Relaxed structures from a DFT study of Cd on Zn's site at the threading edge (a-type) dislocation in ZnO (P63mc)

They can include metastable forms and reference structures, such as a clean host or a free molecule. Learned potentials proposed many of the starting structures, and made any amorphous part.

The defect in the dipole's cell (CdO340Zn339), relaxed in r2SCAN:
680
Lattice="27.3351 0 0 1.646 28.0585 -0.0001 0 0 10.4225" pbc="T T T"
Zn 9.104 9.178 0
Zn 21.317 14.091 -0.001
Zn 21.319 19.538 0.174
O 3.355 8.879 1.95
O 9.126 9.227 1.941
O 6.189 9.267 1.933
O 4.568 11.999 1.942
O 10.745 11.971 1.946
O 7.669 12.121 1.95
O 19.827 17.04 1.945
O 22.805 17.017 1.942
O 25.758 17.333 1.946
O 27.068 20.351 1.949
O 19.636 0.177 1.982
O 23.022 0.203 1.984
O 16.253 0.258 1.986
O 26.456 0.335 1.98
O 12.828 0.444 1.984
O 2.574 0.517 1.981
O 9.401 0.635 1.988
O 6.005 0.66 1.987
O 17.96 2.922 1.978
O 21.328 2.892 1.978
O 24.713 2.946 1.977
O 14.573 3.038 1.98
O 0.804 3.083 1.977
O 11.144 3.243 1.985
O 4.259 3.29 1.984
O 7.702 3.458 1.999
O 19.666 5.638 1.973
O 22.997 5.641 1.972
O 16.333 5.711 1.973
O 26.35 5.723 1.971
O 2.412 5.891 1.971
O 12.967 5.862 1.974
O 9.527 6.146 1.987
O 5.875 6.199 1.987
O 21.326 8.438 1.965
O 18.146 8.49 1.965
O 24.511 8.49 1.963
O 15.012 8.636 1.963
O 27.652 8.644 1.96
O 11.969 8.85 1.955
O 19.772 11.302 1.96
O 22.873 11.298 1.959
O 25.945 11.447 1.957
O 16.704 11.452 1.959
O 1.62 11.696 1.952
O 13.692 11.682 1.955
O 21.317 14.124 1.953
O 24.36 14.241 1.95
O 18.279 14.257 1.953
O 15.286 14.518 1.954
O 27.352 14.517 1.95
O 3.01 14.775 1.95
O 12.295 14.759 1.953
O 6.095 14.923 1.955
O 9.228 14.916 1.956
O 16.871 17.348 1.951
O 1.433 17.571 1.953
O 13.863 17.568 1.957
O 4.517 17.718 1.958
O 10.79 17.714 1.96
O 7.656 17.765 1.961
O 21.324 19.965 1.972
O 18.561 20.187 1.958
O 24.061 20.166 1.955
O 15.547 20.365 1.953
O 2.858 20.479 1.958
O 6.048 20.549 1.963
O 12.433 20.486 1.961
O 9.253 20.551 1.964
O 17.769 22.926 1.989
O 24.802 22.891 1.987
O 14.344 23.136 1.976
O 28.252 23.097 1.973
O 4.3 23.232 1.972
O 7.649 23.285 1.973
O 10.988 23.253 1.974
O 19.595 25.53 1.995
O 22.971 25.508 1.993
O 16.156 25.716 1.983
O 26.418 25.651 1.981
O 2.535 25.833 1.978
O 12.731 25.907 1.982
O 5.954 25.967 1.979
O 9.342 25.993 1.981
O 21.282 22.721 2.18
Zn 16.241 2.142 2.598
Zn 19.636 2.056 2.597
Zn 23.031 2.085 2.597
Zn 26.456 2.217 2.597
Zn 12.814 2.33 2.598
Zn 2.575 2.402 2.597
Zn 9.379 2.53 2.6
Zn 6.014 2.554 2.599
Zn 17.983 4.795 2.598
Zn 21.332 4.764 2.598
Zn 24.69 4.82 2.597
Zn 14.619 4.912 2.597
Zn 0.748 4.956 2.595
Zn 11.197 5.118 2.599
Zn 4.197 5.164 2.599
Zn 7.696 5.363 2.603
Zn 19.721 7.501 2.602
Zn 22.934 7.505 2.602
Zn 16.534 7.567 2.602
Zn 26.129 7.579 2.599
Zn 1.922 7.709 2.596
Zn 13.413 7.689 2.599
Zn 4.93 7.903 2.594
Zn 10.394 7.87 2.598
Zn 18.189 10.344 2.603
Zn 21.322 10.292 2.604
Zn 24.458 10.344 2.601
Zn 15.115 10.491 2.599
Zn 27.539 10.497 2.596
Zn 3.211 10.727 2.586
Zn 12.107 10.702 2.59
Zn 6.15 11.094 2.602
Zn 9.165 11.059 2.606
Zn 19.755 13.145 2.601
Zn 22.878 13.142 2.6
Zn 16.689 13.302 2.595
Zn 25.954 13.297 2.592
Zn 13.698 13.539 2.59
Zn 1.611 13.551 2.587
Zn 4.599 13.839 2.597
Zn 10.71 13.812 2.599
Zn 7.659 13.956 2.606
Zn 21.309 15.952 2.6
Zn 18.237 16.097 2.592
Zn 24.397 16.08 2.589
Zn 15.281 16.375 2.59
Zn 27.354 16.373 2.587
Zn 3.024 16.625 2.595
Zn 12.276 16.61 2.597
Zn 6.1 16.771 2.602
Zn 9.208 16.764 2.603
Zn 22.781 18.838 2.598
Zn 19.85 18.866 2.603
Zn 16.98 19.206 2.586
Zn 25.64 19.188 2.582
Zn 1.334 19.428 2.589
Zn 13.952 19.426 2.592
Zn 4.47 19.576 2.595
Zn 7.651 19.623 2.598
Zn 10.826 19.571 2.597
Zn 23.095 21.838 2.589
Zn 19.463 21.882 2.593
Zn 16.009 22.189 2.57
Zn 26.572 22.168 2.565
Zn 2.636 22.335 2.582
Zn 12.641 22.342 2.587
Zn 5.985 22.413 2.591
Zn 9.311 22.415 2.593
Zn 21.279 24.637 2.626
Zn 17.831 24.802 2.586
Zn 24.727 24.763 2.585
Zn 14.399 25.01 2.593
Zn 28.185 24.967 2.59
Zn 4.274 25.105 2.593
Zn 11.016 25.125 2.597
Zn 7.653 25.156 2.597
Zn 19.574 27.423 2.596
Zn 22.979 27.4 2.596
Zn 26.415 27.532 2.596
Zn 16.144 27.601 2.597
Zn 2.534 27.714 2.595
Zn 5.966 27.849 2.597
Zn 12.718 27.792 2.597
Zn 9.343 27.873 2.601
Zn 7.645 8.383 2.779
O 4.911 7.902 4.548
O 6.17 11.043 4.549
O 24.408 16.061 4.547
O 19.843 18.821 4.542
O 22.783 18.795 4.536
O 19.637 2.072 4.586
O 23.031 2.104 4.585
O 16.242 2.159 4.587
O 26.455 2.241 4.583
O 12.814 2.348 4.589
O 2.575 2.424 4.587
O 9.383 2.531 4.595
O 6.01 2.557 4.593
O 17.985 4.808 4.579
O 21.331 4.779 4.578
O 24.688 4.837 4.578
O 14.621 4.926 4.58
O 0.745 4.975 4.577
O 11.195 5.133 4.588
O 4.202 5.182 4.587
O 7.702 5.324 4.604
O 19.721 7.507 4.57
O 22.932 7.512 4.569
O 16.536 7.57 4.567
O 26.125 7.584 4.564
O 1.915 7.711 4.557
O 13.416 7.689 4.562
O 10.401 7.868 4.555
O 7.632 8.059 4.612
O 18.185 10.34 4.566
O 21.321 10.292 4.567
O 24.461 10.341 4.564
O 15.108 10.482 4.564
O 27.545 10.489 4.56
O 3.217 10.727 4.553
O 12.098 10.698 4.558
O 9.14 11.001 4.555
O 19.749 13.137 4.562
O 22.883 13.134 4.56
O 16.676 13.288 4.559
O 25.966 13.284 4.556
O 1.624 13.542 4.556
O 13.685 13.528 4.56
O 4.616 13.818 4.556
O 10.691 13.788 4.559
O 7.658 13.931 4.56
O 21.309 15.935 4.553
O 18.225 16.077 4.551
O 15.277 16.364 4.56
O 27.359 16.364 4.556
O 3.033 16.611 4.561
O 12.267 16.595 4.564
O 6.104 16.758 4.564
O 9.203 16.75 4.566
O 16.991 19.196 4.556
O 25.63 19.181 4.55
O 1.331 19.416 4.563
O 13.954 19.413 4.566
O 4.47 19.568 4.568
O 7.651 19.617 4.571
O 10.826 19.562 4.57
O 19.433 21.909 4.63
O 23.128 21.873 4.63
O 15.994 22.19 4.577
O 26.589 22.173 4.574
O 2.641 22.34 4.576
O 12.636 22.344 4.578
O 5.986 22.418 4.577
O 9.31 22.419 4.579
O 21.278 24.62 4.643
O 17.824 24.822 4.587
O 24.735 24.786 4.586
O 14.398 25.024 4.586
O 28.187 24.988 4.583
O 4.274 25.121 4.582
O 11.016 25.138 4.584
O 7.653 25.17 4.584
O 19.573 27.435 4.592
O 22.979 27.412 4.591
O 16.143 27.621 4.59
O 26.415 27.557 4.588
O 2.534 27.738 4.585
O 12.719 27.806 4.589
O 5.964 27.865 4.587
O 9.342 27.886 4.59
Zn 5.93 6.248 5.147
Zn 19.636 0.19 5.206
Zn 23.02 0.221 5.202
Zn 16.254 0.273 5.202
Zn 26.456 0.36 5.201
Zn 2.575 0.542 5.201
Zn 12.827 0.463 5.202
Zn 9.402 0.643 5.202
Zn 6.003 0.671 5.202
Zn 17.96 2.936 5.201
Zn 21.327 2.906 5.201
Zn 24.712 2.963 5.198
Zn 0.806 3.105 5.196
Zn 14.572 3.053 5.198
Zn 4.264 3.314 5.194
Zn 11.141 3.261 5.196
Zn 7.701 3.44 5.198
Zn 19.665 5.642 5.197
Zn 22.998 5.647 5.196
Zn 16.328 5.714 5.192
Zn 26.356 5.729 5.187
Zn 2.432 5.898 5.17
Zn 12.952 5.866 5.177
Zn 9.488 6.172 5.156
Zn 21.326 8.433 5.203
Zn 18.145 8.482 5.202
Zn 24.511 8.483 5.201
Zn 15.013 8.624 5.199
Zn 27.649 8.633 5.196
Zn 11.977 8.842 5.195
Zn 3.34 8.875 5.192
Zn 6.194 9.227 5.204
Zn 9.104 9.178 5.211
Zn 19.768 11.289 5.209
Zn 22.877 11.286 5.208
Zn 16.695 11.438 5.203
Zn 25.953 11.434 5.201
Zn 1.623 11.687 5.194
Zn 13.687 11.672 5.197
Zn 10.729 11.946 5.197
Zn 4.58 11.98 5.195
Zn 7.668 12.103 5.207
Zn 21.317 14.099 5.211
Zn 18.262 14.234 5.203
Zn 24.377 14.221 5.202
Zn 15.272 14.508 5.195
Zn 27.366 14.509 5.192
Zn 12.28 14.744 5.2
Zn 3.023 14.763 5.197
Zn 6.099 14.914 5.205
Zn 9.222 14.907 5.207
Zn 19.807 16.988 5.207
Zn 22.826 16.967 5.205
Zn 16.861 17.345 5.194
Zn 25.768 17.332 5.191
Zn 1.44 17.563 5.2
Zn 13.855 17.558 5.203
Zn 4.52 17.714 5.206
Zn 10.786 17.708 5.208
Zn 7.655 17.763 5.209
Zn 18.566 20.174 5.193
Zn 24.054 20.153 5.189
Zn 15.551 20.362 5.203
Zn 27.062 20.352 5.2
Zn 2.854 20.483 5.204
Zn 12.436 20.487 5.206
Zn 6.046 20.554 5.207
Zn 9.254 20.556 5.208
Zn 21.281 22.705 5.221
Zn 17.757 22.948 5.2
Zn 24.813 22.914 5.199
Zn 14.348 23.149 5.201
Zn 28.248 23.114 5.198
Zn 4.296 23.247 5.202
Zn 7.648 23.298 5.204
Zn 10.991 23.265 5.204
Zn 19.586 25.541 5.207
Zn 22.979 25.519 5.208
Zn 16.156 25.734 5.205
Zn 26.417 25.673 5.204
Zn 2.534 25.857 5.202
Zn 12.732 25.923 5.203
Zn 5.953 25.984 5.203
Zn 9.342 26.007 5.204
Zn 21.323 19.662 5.39
O 6.189 9.267 7.145
O 24.073 20.146 7.139
O 18.552 20.168 7.145
O 19.636 0.175 7.196
O 23.023 0.205 7.192
O 16.252 0.26 7.193
O 26.456 0.336 7.191
O 12.827 0.445 7.195
O 2.574 0.518 7.192
O 9.401 0.635 7.199
O 6.005 0.661 7.198
O 17.96 2.922 7.189
O 21.327 2.892 7.189
O 24.713 2.946 7.188
O 14.573 3.038 7.19
O 0.804 3.083 7.188
O 11.144 3.244 7.196
O 4.259 3.29 7.195
O 7.702 3.458 7.21
O 19.666 5.638 7.184
O 22.997 5.641 7.183
O 16.333 5.711 7.184
O 26.35 5.723 7.182
O 2.412 5.891 7.182
O 12.967 5.863 7.185
O 9.527 6.146 7.198
O 5.875 6.199 7.198
O 21.326 8.438 7.176
O 18.145 8.49 7.176
O 24.511 8.49 7.174
O 15.011 8.636 7.173
O 27.652 8.644 7.17
O 11.969 8.85 7.166
O 3.355 8.878 7.16
O 9.126 9.227 7.153
O 19.772 11.301 7.171
O 22.873 11.298 7.17
O 25.945 11.447 7.167
O 16.704 11.451 7.17
O 1.62 11.695 7.162
O 13.692 11.682 7.166
O 4.569 11.999 7.153
O 10.745 11.97 7.157
O 7.669 12.121 7.161
O 21.317 14.122 7.165
O 24.361 14.24 7.16
O 18.279 14.255 7.163
O 15.285 14.517 7.165
O 27.354 14.516 7.161
O 3.011 14.775 7.161
O 12.295 14.759 7.165
O 6.095 14.923 7.166
O 9.227 14.916 7.167
O 19.827 17.038 7.156
O 22.806 17.013 7.152
O 16.868 17.347 7.161
O 25.762 17.331 7.157
O 1.435 17.57 7.164
O 13.861 17.568 7.168
O 4.518 17.718 7.169
O 10.79 17.713 7.171
O 7.656 17.765 7.172
O 21.327 19.979 7.221
O 15.544 20.364 7.166
O 27.072 20.351 7.161
O 2.86 20.479 7.168
O 6.049 20.549 7.174
O 12.431 20.486 7.171
O 9.253 20.551 7.175
O 21.28 22.734 7.247
O 17.75 22.934 7.183
O 24.819 22.898 7.181
O 14.341 23.137 7.183
O 28.255 23.098 7.18
O 4.301 23.232 7.182
O 7.649 23.285 7.184
O 10.987 23.253 7.184
O 19.577 25.537 7.198
O 22.987 25.515 7.198
O 16.154 25.717 7.196
O 26.419 25.651 7.194
O 2.536 25.833 7.189
O 12.73 25.908 7.192
O 5.954 25.967 7.19
O 9.341 25.993 7.192
Zn 23.117 21.831 7.716
Zn 19.44 21.878 7.723
Zn 16.241 2.142 7.808
Zn 19.636 2.056 7.809
Zn 23.032 2.085 7.808
Zn 26.456 2.217 7.807
Zn 12.814 2.331 7.809
Zn 2.575 2.403 7.808
Zn 9.379 2.53 7.81
Zn 6.014 2.554 7.81
Zn 17.983 4.795 7.809
Zn 21.332 4.764 7.809
Zn 24.691 4.82 7.808
Zn 14.619 4.912 7.808
Zn 0.748 4.956 7.806
Zn 11.197 5.118 7.81
Zn 4.197 5.164 7.81
Zn 7.696 5.363 7.814
Zn 19.721 7.501 7.813
Zn 22.934 7.505 7.813
Zn 16.533 7.567 7.813
Zn 26.129 7.579 7.81
Zn 1.922 7.709 7.807
Zn 13.413 7.689 7.809
Zn 4.93 7.903 7.805
Zn 10.394 7.87 7.809
Zn 18.188 10.343 7.814
Zn 21.322 10.292 7.814
Zn 24.458 10.344 7.812
Zn 15.115 10.49 7.809
Zn 27.539 10.497 7.807
Zn 3.211 10.727 7.797
Zn 12.107 10.701 7.801
Zn 6.15 11.093 7.814
Zn 9.165 11.059 7.817
Zn 19.754 13.145 7.811
Zn 22.879 13.141 7.81
Zn 16.689 13.302 7.805
Zn 25.955 13.296 7.802
Zn 13.698 13.538 7.801
Zn 1.612 13.55 7.798
Zn 4.6 13.839 7.808
Zn 10.709 13.812 7.81
Zn 7.659 13.956 7.817
Zn 21.309 15.952 7.809
Zn 18.236 16.097 7.798
Zn 24.399 16.079 7.796
Zn 15.28 16.374 7.801
Zn 27.356 16.372 7.798
Zn 3.025 16.625 7.806
Zn 12.275 16.61 7.808
Zn 6.101 16.771 7.813
Zn 9.207 16.764 7.814
Zn 22.785 18.835 7.801
Zn 19.85 18.865 7.806
Zn 16.977 19.204 7.8
Zn 25.645 19.186 7.797
Zn 1.337 19.427 7.8
Zn 13.949 19.425 7.803
Zn 4.471 19.575 7.806
Zn 7.651 19.623 7.809
Zn 10.825 19.57 7.808
Zn 16.003 22.189 7.781
Zn 26.577 22.168 7.775
Zn 2.638 22.335 7.792
Zn 12.639 22.342 7.796
Zn 5.985 22.413 7.801
Zn 9.311 22.415 7.803
Zn 21.278 24.649 7.783
Zn 17.826 24.801 7.807
Zn 24.732 24.761 7.805
Zn 14.397 25.009 7.803
Zn 28.187 24.967 7.801
Zn 4.275 25.105 7.804
Zn 11.016 25.125 7.807
Zn 7.653 25.156 7.808
Zn 19.571 27.425 7.81
Zn 22.982 27.401 7.81
Zn 26.415 27.534 7.806
Zn 16.144 27.603 7.806
Zn 2.535 27.714 7.806
Zn 5.966 27.85 7.808
Zn 12.718 27.793 7.808
Zn 9.343 27.873 7.811
Zn 7.645 8.383 7.991
O 19.809 18.791 9.748
O 22.813 18.767 9.742
O 23.299 21.831 9.738
O 19.269 21.864 9.741
O 19.637 2.079 9.797
O 23.034 2.113 9.795
O 16.238 2.167 9.797
O 26.457 2.244 9.794
O 2.576 2.425 9.798
O 12.812 2.351 9.8
O 9.382 2.533 9.806
O 6.01 2.557 9.805
O 17.985 4.811 9.79
O 21.332 4.781 9.79
O 24.69 4.84 9.788
O 14.62 4.929 9.791
O 0.746 4.976 9.788
O 11.194 5.134 9.799
O 4.203 5.183 9.798
O 7.702 5.324 9.816
O 19.721 7.507 9.781
O 22.932 7.512 9.78
O 16.535 7.57 9.778
O 26.126 7.584 9.775
O 1.916 7.71 9.768
O 13.415 7.689 9.773
O 4.911 7.902 9.759
O 10.401 7.868 9.766
O 7.632 8.059 9.824
O 18.184 10.338 9.777
O 21.321 10.29 9.778
O 24.462 10.34 9.775
O 15.106 10.479 9.774
O 27.547 10.488 9.771
O 3.219 10.726 9.764
O 12.097 10.697 9.769
O 6.17 11.043 9.76
O 9.14 11.001 9.766
O 19.748 13.133 9.772
O 22.884 13.13 9.771
O 16.671 13.282 9.77
O 25.971 13.279 9.767
O 1.627 13.54 9.767
O 13.681 13.526 9.77
O 4.617 13.817 9.767
O 10.69 13.787 9.77
O 7.658 13.93 9.771
O 21.308 15.927 9.764
O 24.42 16.047 9.755
O 18.21 16.062 9.759
O 15.266 16.357 9.77
O 27.367 16.357 9.767
O 3.037 16.61 9.772
O 12.263 16.593 9.775
O 9.202 16.75 9.777
O 6.105 16.757 9.776
O 16.966 19.18 9.77
O 25.651 19.166 9.766
O 1.342 19.414 9.774
O 13.943 19.41 9.777
O 4.473 19.567 9.779
O 7.65 19.617 9.782
O 10.821 19.561 9.781
O 15.961 22.191 9.788
O 26.621 22.175 9.784
O 2.651 22.34 9.786
O 12.626 22.344 9.788
O 5.988 22.418 9.788
O 9.308 22.42 9.789
O 21.277 24.743 9.781
O 17.82 24.828 9.809
O 24.738 24.793 9.808
O 14.392 25.028 9.797
O 28.192 24.992 9.794
O 4.276 25.123 9.793
O 11.014 25.139 9.796
O 7.653 25.171 9.795
O 22.989 27.437 9.804
O 19.563 27.46 9.805
O 16.139 27.626 9.8
O 26.419 27.563 9.797
O 2.536 27.741 9.796
O 12.717 27.809 9.8
O 5.965 27.866 9.798
O 9.341 27.887 9.801
Zn 19.635 0.196 10.413
Zn 23.028 0.232 10.415
Zn 16.245 0.285 10.416
Zn 26.459 0.363 10.412
Zn 2.576 0.543 10.412
Zn 12.824 0.466 10.413
Zn 9.4 0.645 10.414
Zn 6.003 0.672 10.414
Zn 17.959 2.938 10.412
Zn 21.328 2.908 10.412
Zn 24.716 2.968 10.41
Zn 0.807 3.106 10.407
Zn 14.569 3.057 10.41
Zn 4.264 3.315 10.405
Zn 11.139 3.262 10.407
Zn 7.7 3.441 10.41
Zn 19.665 5.643 10.409
Zn 22.998 5.647 10.407
Zn 16.328 5.714 10.403
Zn 26.357 5.729 10.399
Zn 2.433 5.898 10.381
Zn 12.95 5.867 10.388
Zn 5.93 6.249 10.359
Zn 9.487 6.173 10.368
Zn 21.326 8.431 10.415
Zn 18.144 8.48 10.414
Zn 24.511 8.482 10.412
Zn 15.012 8.623 10.41
Zn 27.65 8.632 10.408
Zn 11.976 8.842 10.407
Zn 3.341 8.875 10.403
Zn 6.194 9.227 10.415
Zn 19.767 11.285 10.42
Zn 22.877 11.282 10.419
Zn 16.693 11.433 10.415
Zn 25.955 11.43 10.413
Zn 1.625 11.685 10.405
Zn 13.685 11.67 10.408
Zn 10.729 11.946 10.409
Zn 4.58 11.98 10.406
Zn 7.668 12.103 10.419
Zn 18.257 14.223 10.416
Zn 24.381 14.21 10.415
Zn 15.268 14.503 10.406
Zn 27.369 14.504 10.404
Zn 12.279 14.743 10.411
Zn 3.024 14.762 10.409
Zn 6.099 14.914 10.417
Zn 9.221 14.907 10.418
Zn 22.837 16.938 10.418
Zn 19.792 16.957 10.42
Zn 16.85 17.333 10.405
Zn 25.777 17.32 10.402
Zn 1.444 17.562 10.411
Zn 13.85 17.557 10.414
Zn 4.522 17.714 10.417
Zn 10.784 17.708 10.42
Zn 7.655 17.763 10.42
Zn 24.077 20.131 10.416
Zn 18.539 20.151 10.419
Zn 15.538 20.362 10.412
Zn 27.075 20.351 10.409
Zn 2.859 20.484 10.415
Zn 12.429 20.488 10.418
Zn 6.047 20.555 10.418
Zn 9.252 20.557 10.42
Cd 21.29 22.603 10.373
Zn 17.716 22.949 10.418
Zn 24.856 22.915 10.417
Zn 28.264 23.119 10.413
Zn 4.301 23.249 10.414
Zn 14.331 23.154 10.415
Zn 7.648 23.299 10.416
Zn 10.985 23.267 10.416
Zn 22.982 25.545 10.418
Zn 19.583 25.566 10.418
Zn 16.149 25.741 10.415
Zn 26.423 25.68 10.414
Zn 2.537 25.86 10.414
Zn 12.728 25.926 10.415
Zn 5.954 25.986 10.414
Zn 9.341 26.009 10.416
